DFT results

formula & symmetry & theory & result \\
\hline
Au5CuGa4 & C2/m, #12 & DFT (r2SCAN) & electric field gradient (EFG) Vzz at copper nuclei 2.87 ×10²¹ V/m²; (Vxx − Vyy)/Vzz at the Cu site 0.68; Cu NQCC (absolute value) 15.3 MHz; maximum copper nuclear quadrupole resonance (NQR) frequency 8.20 MHz \\
GaMgY2 & P4/mmm, #123 & DFT (r2SCAN) & electric field gradient (EFG) Vzz at yttrium nuclei 0.17 ×10²¹ V/m²; (Vxx − Vyy)/Vzz at the Y site 0.00; electric field gradient (EFG) Vzz at magnesium nuclei 0.97 ×10²¹ V/m²; (Vxx − Vyy)/Vzz at the Mg site 0.00; Mg NQCC (absolute value) 4.64 MHz; maximum magnesium nuclear quadrupole resonance (NQR) frequency 1.39 MHz \\
La2AuC2 & C2/c & DFT (r2SCAN) & electric field gradient (EFG) Vzz at lanthanum nuclei 6.81 ×10²¹ V/m²; (Vxx − Vyy)/Vzz at the La site 0.88; La NQCC (absolute value) 33.9 MHz; maximum lanthanum nuclear quadrupole resonance (NQR) frequency 6.66 MHz; electric field gradient (EFG) Vzz at carbon nuclei -5.21 ×10²¹ V/m²; (Vxx − Vyy)/Vzz at the C site 0.03 \\
BaPbTeO6 & P312 & DFT (r2SCAN) & electric field gradient (EFG) Vzz at tellurium nuclei 1.74 ×10²¹ V/m²; (Vxx − Vyy)/Vzz at the Te site 0.00; electric field gradient (EFG) Vzz at oxygen nuclei 10.3 ×10²¹ V/m²; (Vxx − Vyy)/Vzz at the O site 0.88; O NQCC (absolute value) 6.38 MHz; maximum oxygen nuclear quadrupole resonance (NQR) frequency 1.72 MHz \\
C12H24Cl2CuN4O18Sr2 & P-1, #2 & r²SCAN+rVV10 & electric field gradient (EFG) Vzz at strontium nuclei -4.19 ×10²¹ V/m²; (Vxx − Vyy)/Vzz at the Sr site 0.55; Sr NQCC (absolute value) 30.9 MHz; maximum strontium nuclear quadrupole resonance (NQR) frequency 5.02 MHz; electric field gradient (EFG) Vzz at copper nuclei -13.0 ×10²¹ V/m²; (Vxx − Vyy)/Vzz at the Cu site 0.20 \\
Zr2FeZn3 & R-3m & DFT (r2SCAN) & electric field gradient (EFG) Vzz at zirconium nuclei 2.69 ×10²¹ V/m²; (Vxx − Vyy)/Vzz at the Zr site 0.00; Zr NQCC (absolute value) 11.4 MHz; maximum zirconium nuclear quadrupole resonance (NQR) frequency 3.43 MHz; electric field gradient (EFG) Vzz at iron nuclei -0.47 ×10²¹ V/m²; (Vxx − Vyy)/Vzz at the Fe site 0.00 \\
BaPtSn2Ge & I4mm & DFT (r2SCAN) & electric field gradient (EFG) Vzz at barium nuclei 3.52 ×10²¹ V/m²; (Vxx − Vyy)/Vzz at the Ba site 0.00; Ba NQCC (absolute value) 20.1 MHz; maximum barium nuclear quadrupole resonance (NQR) frequency 10.1 MHz; electric field gradient (EFG) Vzz at tin nuclei 21.2 ×10²¹ V/m²; (Vxx − Vyy)/Vzz at the Sn site 0.22 \\
NaVO2(IO3)2·H2O & P2_1, #4 & r²SCAN+rVV10 & electric field gradient (EFG) Vzz at sodium nuclei 0.31 ×10²¹ V/m²; (Vxx − Vyy)/Vzz at the Na site 0.68; Na NQCC (absolute value) 0.769 MHz; maximum sodium nuclear quadrupole resonance (NQR) frequency 0.413 MHz; electric field gradient (EFG) Vzz at vanadium nuclei 4.63 ×10²¹ V/m²; (Vxx − Vyy)/Vzz at the V site 0.70 \\